Computed values

Compound & Space group & System & Method & Remark & Result & experimental value \\
\hline
titanium germanide TiGe & F-43m & - & PET-MAD-S 1.6 (machine-learned potential) & - & volume 24.5 Å³ per atom & - \\
B2AsSb & P-4m2 & -1% biaxial strain in the (001) plane & r2SCAN & - & calculated lowest direct band-gap energy E_dir 1.055 eV & - \\
indium arsenide InAs & Immm & - & PET-MAD-S 1.6 (machine-learned potential) & - & compression modulus 62 GPa & InAs (zincblende, F-43m): bulk modulus 57.9 GPa \\
GeC & P3m1 & - & r2SCAN & - & static dielectric constant 10.6 & - \\
magnesium zinc hafnium oxide MgZnHf2O6 & R3 & - & PBEsol & - & volume 11.4 Å³ per atom & - \\
CSi3 & P3m1 & (0001) in-plane biaxial strain of +0.5% & r2SCAN+rVV10 & - & calculated band gap Eg 0.00 eV & - \\
In2Ga2SbAs3 & Pm & - & PET-OMat-S (machine-learned potential) & - & Debye temperature derived from elastic moduli 248.7 K & - \\
ordered ZnSe0.5Te0.5 & P3m1 & - & PET-OMat-S (machine-learned potential) & - & ΔHf -0.57 eV atom⁻¹ & - \\
SbB7N8 & Cm & uniaxial [010] strain of +1.5% & PBE+D3(BJ) & - & distance from boron to the furthest atom in its first coordination sphere 1.486 Å & - \\
MgHgS2 & P-4m2 & -3.6% biaxial strain in the (001) plane, other dimensions held & GW (G₀W₀@PBE) & - & calculated lowest direct band-gap energy E_dir 2.199 eV & - \\
LaPt2GeSi & Pmm2 & - & PBEsol & - & lattice parameter along the a axis 4.314 Å; b-axis lattice constant 4.318 Å; lattice parameter c 9.903 Å; ρ 11.34 g/cm³; average nearest-neighbour interatomic distance 2.618 Å & - \\
gadolinium palladium boride GdPd3B & Pm-3m & - & revPBE & - & average DOS within approximately ±0.2 eV of the Fermi level 0.692 states/eV per atom; degree of spin polarisation around EF -2.62 %; largest atomic spin magnetic moment 7.057 Bohr magnetons & - \\
Si5C3Ge2 & Cm & uniaxially strained by +3.6% along [001], zero transverse strain & PBEsol & - & average DOS within approximately ±0.2 eV of the Fermi level 0.223 states/eV per atom; uniaxial stress (tension positive) 7.485 GPa & - \\
SiCO4 & P63mc & - & SevenNet-0+D3(BJ) (machine-learned potential) & without LO-TO splitting & highest optical phonon frequency at Γ 1312 cm⁻¹ & - \\
CdCO & I212121 & (001) in-plane biaxial strain of +2% & PBE & - & elastic strain energy 1.153 meV per atom; average in-plane stress (σxx + σyy)/2 (tensile > 0) 0.538 GPa & - \\
BiGaO3 & C2/m & +0.8% uniaxial strain along [001] & PBE & - & lattice parameter along the a axis 12.34 Å; b-axis lattice constant 3.236 Å; lattice parameter c 7.229 Å; ρ 7.808 g/cm³; average nearest-neighbour interatomic distance 2.052 Å; min. O–1NN distance 1.945 Å & - \\